Computed values

We ran r2SCAN meta-GGA on Ba$_4$AgAu$_2$ (space group #62) and found that its Ba–Au nearest-neighbor distance is 3.27 angstrom and its Ba–Ag nearest-neighbor distance is 3.51 angstrom. We ran r2SCAN meta-GGA on Sc$_2$S$_3$ (space group #15) and found that its m$_e$* is 0.48 m0. When Tl$_4$SrZn$_3$F$_{12}$ (space group #229) is calculated with r2SCAN meta-GGA, the ΔE$_f$ is -2.55 eV per atom. We ran r2SCAN meta-GGA on NaAlH$_3$ (space group #44) and found that its aluminum 3p occupation number per atom is 2.1, its occupied Al 3p band centre relative to the VBM is -2.17 eV, its hydrogen 1s occupation number per atom is 1.3 and its occupied H 1s band centre relative to the VBM is -3.31 eV. We ran r2SCAN meta-GGA on Ca$_5$Pt$_2$Au$_2$ (space group #64) and found that its D(E$_F$) with spin-orbit interaction is 0.47 per eV per atom. When YCo$_2$Zn$_{10}$ (space group #69) is calculated with r2SCAN meta-GGA, the shear modulus of elasticity is 53.7 GPa, the Young modulus is 138 GPa, the transverse contraction ratio is 0.28, the density is 7.57 g cm⁻³, the modulus of hydrostatic compression is 106 GPa and the elastic anisotropy (universal index) is 0.43. We ran r2SCAN meta-GGA on Ba4Pb2Zn4B14O31 (space group P1) and found that its bulk/shear modulus ratio is 1.97, its longitudinal wave velocity is 4.59 km s⁻¹, its transverse elastic wave velocity v$_t$ is 2.53 km s⁻¹, its Debye velocity is 2.82 km s⁻¹, its Debye temperature is 362 K and its minimal lattice thermal conductivity (k$_{min}$) is 1.0 W/m·K. We ran r2SCAN meta-GGA on B3AsO6 (space group C2) and found that its stiffness coefficient c$_{46}$ is -6.0 GPa.